clean (-111) surface of monoclinic HfO2, one impact of a neutral 25 eV C atom, 0° off-normal, 0 K slab, initial line of flight 0.80 Å from O (z = 1.2 Å) and 1.59 Å from Hf (z = 1.2 Å), depth z positive into the slab from the outermost host atom / r2SCAN molecular dynamics (remark: one trajectory, not a mean) / projectile–nearest-atom separation at 17.5 fs: 0.99 Å / projectile–nearest-atom separation at 20.3 fs: 1.24 Å / projectile–nearest-atom separation at 38.9 fs: 1.45 Å / projectile–nearest-atom separation at 73 fs: 1.83 Å / projectile–nearest-atom separation at 109 fs: 1.75 Å / projectile–nearest-atom separation at 203.5 fs: 1.39 Å
clean W(110) surface, one impact of a neutral 25 eV Kr atom, normal impact, in-plane distance from the aim point 0.87 Å for outermost-layer W and 0.84 Å for W at depth 2.1 Å, sample at 0 K, depths referenced to the topmost host atom, negative outward / r2SCAN molecular dynamics (remark: one trajectory, not a mean) / projectile–nearest-atom separation at 53.3 fs: 2.09 Å / projectile–nearest-atom separation at 70.4 fs: 2.20 Å / projectile–nearest-atom separation at 101.2 fs: 2.94 Å / projectile–nearest-atom separation at 115.5 fs: 3.46 Å / projectile–nearest-atom separation at 129.7 fs: 4.00 Å / projectile–nearest-atom separation at 158.1 fs: 4.81 Å